Computed values

## (100)-oriented NiO with a clean surface, etch step NF3(g) → F (on 1 Ni) + NF2 (on 1 Ni) (NF3 breaking its N-F bond), 1.38 nm² surface cell
r2SCAN+rVV10 results
remark: no Hubbard U
Bader charge of the reacting Ni atom at the transition state: 1.30 e
Bader charge of the reacting O atom at the transition state: -1.23 e
Bader charge of the reacting N atom at the transition state: 0.70 e
Bader charge of the reacting F atom at the transition state: -0.41 e